Calculated properties

formula & space group & method & remark & highest zone-center phonon [cm⁻¹] \\
\hline
Ag₂Hf & #129 & LDA & without LO-TO splitting & 190 \\
As₂Ba₂Sr & #164 & HSE06 & without LO-TO splitting & 143 \\
Ni2ZrGe2 & I4/mmm & MACE-MPA-0 (machine-learned potential) & without LO-TO splitting & 262 \\
La₂S₃ & #15 & PBEsol & without LO-TO splitting & 288 \\